Compound; Symmetry; Theory; Formation energy [eV/atom]
hafnium palladium antimonide Hf2PdSb3; No. 115; r²SCAN; -0.54
potassium palladium telluride K2PdTe2; No. 71; r²SCAN; -0.95